First-principles data

PBEsol predicts that Li2CaF4 (space group I4/mmm) (compare: mixture) has a PBEsol band gap of 7.07 eV.
PBEsol gives UB6 (space group Pm-3m) (compare: mixture) a PBEsol band gap of 0.00 eV.